Calculated properties

* Nb2VAu2 (space group I4/mmm), Mo substituting for V, 1 in 5: PET-OMat-S (machine-learned potential) substitution energy -0.14 eV
* L12 Fe3Ga, Li atom occupying a Fe lattice site (LiFe), substituted fraction x = 1/24: PBEsol lattice constant a 3.598 Å, mean distance from the doped site to its 12 nearest neighbours 2.555 Å, change in volume per atom -0.033 %